reaction of ZrHCl3 with H2 to form ZrH2Cl2 and HCl in the gas phase
functional: ωB97X-D3(BJ)
length of the newly formed Zr–H bond in the first product: 1.83 angstrom
BO_Mayer(Zr–H) of the new bond in product 1: 0.97
partial atomic charge (Hirshfeld) on Zr in product 1: 0.67 e
H–Cl internuclear separation for the new bond in the second-listed product: 1.28 angstrom
H–Cl Mayer bond order in the second product (new bond): 0.99